Simulation summary

r2SCAN predicts that Cs3RbMo2O8 in P-3m1 has a formation energy of -2.3 eV per atom.
r2SCAN gives BaMgZn2Si2 in P-3m1 a formation energy of -0.3 eV per atom.
r2SCAN gives Ba2CePaN4 in P2/m a formation energy of -1.4 eV per atom.
r2SCAN predicts that CuPtS2 in Pmna has a formation energy of -0.4 eV per atom.
r2SCAN predicts that Ba2LaBiO6 in R-3 has a formation energy of -2.6 eV per atom.
r2SCAN+rVV10 predicts that La6BiSb2Se3 in C2/m has a formation energy of -1.9 eV per atom.
r2SCAN+rVV10 predicts that C8H12Cl6N6O2Sn in P-1 has a formation energy of -0.6 eV per atom.
r2SCAN+U gives Sr3Nb2VO9 in P-3m1 a formation energy of -3.2 eV per atom.